Calculated properties

clean Si(001) 2×1, reaction GeH4(g) → GeH3* + H* (dissociative adsorption) at the two atoms of one dimer (bare Ge and bare Ge), surface cell area 2.36 nm²
functional: transition-state theory on r2SCAN+rVV10
remark: this method missed its lab check on barriers
log k (base 10, s⁻¹) referenced to the adsorbed state, T = 800 °C: 9.7
log k (base 10, s⁻¹) referenced to the adsorbed state, T = 1000 °C: 10.2

Si(111) terminated with one F per outermost Si atom, etch step (*Si)3Si• + C2F6(g) → (*Si)3SiF + CF3(CF2)(g) (the dangling bond taking F from C2F6), surface unit cell of 1.15 nm²
functional: r2SCAN+rVV10
Si-F separation at the saddle point (bond formed in the reaction): 1.98 Å
fluorine-carbon distance in the transition-state geometry, for the bond that breaks: 1.70 Å
lower bound on the barrier's imaginary frequency along the reaction coordinate at the transition state: 659 cm-1

gas-phase reaction ZrCl3(NSi2H6) → ZrCl3 + NSi2H6, NSi2H6: disilylamido
functional: PBE0-D3(BJ)
reactant Zr-N distance to the leaving group: 2.004 Å
total Wiberg-Mayer bond order to the leaving ligand: 1.03
k_rel (relaxed force constant) of the bond undergoing dissociation: 262 N/m
QTAIM charge of the leaving ligand in the reactant: -0.51 e
electronic dissociation energy to unrelaxed fragments: 483 kJ mol⁻¹

low-density amorphous structure of InGaZnO4 at 5.24 grams per cubic centimetre, In atom (neighbours O at 2.07, 2.10, 2.12, 2.25 and 2.29 Å; nearest metal Ga at 2.92 Å; 3.22 Å from the defect) at interstitial H (charge 0; as H on metal; nearest metals In at 2.3 Å, Ga at 3.1 Å, In at 3.1 Å, Zn at 3.2 Å and In at 3.2 Å)
functional: DFT (r2SCAN)
remark: a learned potential made the glass; this method's Ga and In couplings were 30 to 70% too small in two measured radicals; the isotropic part lacks core polarization; this form is never the stable one in HSE06
isotropic hyperfine parameter a for In-115: -20.5 MHz
¹¹⁵In hyperfine interaction along the principal axis of weakest coupling: -20.0 MHz
A_mid(¹¹⁵In) (hyperfine principal value of intermediate magnitude): -20.3 MHz
¹¹⁵In hyperfine coupling tensor principal component (largest in magnitude): -21.2 MHz

alpha-quartz SiO2 (P3221), Al on Si's site next to C on O's site, charge +3, C1 symmetry, atom: the defect's C, with 1 O and 1 Si as neighbours
functional: DFT (r2SCAN)
remark: the structure may be metastable in r2SCAN
Einstein frequency along the stiffest axis (all other atoms fixed): 1812 cm-1
Einstein wavenumber along the intermediate principal axis (all other atoms fixed): 355 cm-1
single-atom vibrational frequency in the softest direction with all other atoms frozen: 321 cm-1

a free-standing (100) film of 5 cation layers cut from non-polar orthorhombic (Pbcn) HfO2, indexed on a 4.9 × 5.7 × 5.2 Å cell, bare
functional: one-shot HSE06 on r2SCAN+rVV10 orbitals and geometries
remark: this method missed its lab check; the k-mesh can miss a band edge
depth of the bulk valence band maximum below the average of the two surface vacuum levels: 8.88 eV

InP (F-43m), under a constant hydrostatic pressure of 4 GPa, in tension along [100], other stresses relaxed, stress and strain counted from the hydrostatic state
functional: DFT (r2SCAN)
remark: past the first instability in r2SCAN
transverse strain ε_[010] under an applied tensile strain of 27.5%: -7.4 %
transverse strain ε_[010] under an applied tensile strain of 30%: -8.1 %
transverse strain ε_[010] under an applied tensile strain of 32.5%: -8.8 %
transverse strain ε_[010] under an applied tensile strain of 35%: -9.8 %
transverse strain ε_[010] under an applied tensile strain of 37.5%: -11.2 %

F segregated at the fcc Cu Σ5 (210)[001] symmetric tilt GB, dopant on Cu site, 1.17 dopant atoms/nm²
functional: LAK + Landauer transport
remark: the same calculation in r2SCAN missed its lab check on pure metals' clean boundaries; may not be converged
increase in resistance-area product over the clean boundary: 0.114 fΩ m²
RA product: 0.260 fΩ m²
mean reflection coefficient for electrons: 23.1 %
Landauer G/A: 0.8880 ×10¹⁵ S/m²